* V_O in a-In-Ga-Zn-O (In:Ga:Zn = 1:3:6), 154-atom supercell, sample 5, E_F at the CBM, referenced to ½O₂: HSE (remark: a learned potential made the glass; not checked against measurements) E_form,min + E_mig (long-range), charge +2 4.11 eV